First-principles data

Task: estimate the r2SCAN+rVV10 result for a free-standing HfO₂ slab (parent phase: monoclinic P21/c, orientation: (011), cation layers: 8) (H₂O uptake: 2 per 37 Å² per face) (remark: not checked against measurements).
Answer: surface stress σs parallel to the 5.09 Å side of the cell (+ tensile, − compressive) -1.42 N/m, surface stress perpendicular to the 5.09 Å cell edge (tensile positive) 0.04 N/m and magnitude of the surface shear stress along the 5.09 Å cell edge 0.79 N/m